SnPbBr2I2 (Pm, no. 6), (001) in-plane biaxial strain of +2.4%, no out-of-plane cell relaxation / rev-vdW-DF2 (remark: doubtful) / harmonic average of the effective mass of holes over crystal directions 2.027 m_e
Al4SbPAs2 (Pm, no. 6), (001) in-plane biaxial strain of -1% / PET-OMat-S (machine-learned potential) / lowest q = 0 optical phonon frequency ν_opt (minus sign if imaginary) 48.54 cm-1